Formula & Space group & Case & Method & Remark & Theoretical energy band gap [eV] & experimental value \\
\hline
YHF & F-43m & - & rSCAN & - & 0.00 & - \\
Ba$_{2}$S$_{3}$ & I4$_{1}$md & - & HSE06@PBE & - & 2.63 & - \\
MgSO & R3m & +1.6% biaxial strain in the (0001) plane & optB86b-vdW & - & 0.00 & - \\
ordered MoS$_{0.5}$SeTe$_{0.5}$ & P3m1 & +1.5% biaxial strain in the (0001) plane & GW (G0W0@PBE) & doubtful & 1.49 & - \\
Nb$_{2}$O$_{5}$ & Pbam & - & LAK & - & 3.11 & Nb2O5 (phase not stated): band gap = 3.4 eV (approximate) \\
Mg6Zn2BN & P4/mmm & - & HSE06 & - & 0.00 & - \\
Ge$_{7}$Si$_{5}$ & P3m1 & +1.5% biaxial strain in the (10-10) plane & LDA & - & 0.00 & - \\
ordered W$_{0.75}$Mo$_{0.25}$S$_{0.5}$Se$_{1.5}$ & P3m1 & -2% uniaxial strain along [1-100] & PBE+D3(BJ) & - & 0.65 & - \\
In$_{2}$Pd$_{2}$AuNi & P3m1 & on the lattice of NiAuCu2In2 & WC & - & 0.00 & - \\
Sn$_{2}$AuPd$_{5}$ & Amm2 & at 4 GPa & PBEsol & - & 0.00 & - \\
MnCd$_{3}$Te$_{4}$ & Pmm2 & +4.5% biaxial strain in the (001) plane & r2SCAN & - & 1.18 & - \\
LiLaNb2O7 & I-4m2 & - & HSEsol & - & 3.02 & - \\
ordered CsCuCl$_{1.5}$Br$_{1.5}$ & Cm & +1.6% uniaxial strain along [010] & PBEsol & - & 0.00 & - \\
Be$_{3}$MgO$_{4}$ & P3m1 & - & GW (G0W0@PBE) & - & 7.24 & - \\
B2 CsF & - & - & GW (G0W0@PBE) & - & 9.01 & CsF (rocksalt, Fm-3m): band gap = 9.9 eV \\
WS$_{2}$ & P6$_{3}$/mmc & -1.2% biaxial strain in the (0001) plane & PBE0@PBE & - & 2.02 & unstrained WS2 (P63/mmc): band gap = 1.32 eV (indirect, bulk) \\